With LDA, we obtain for KLaSTe (space group R3m) an effective mass of electrons of 0.57 m0.
Calculations on MgPb2TeO6 (space group Fm-3m) (+1.5% biaxial strain in the (001) plane, other dimensions held) with AM05 yield an effective mass of electrons of 0.47 m0.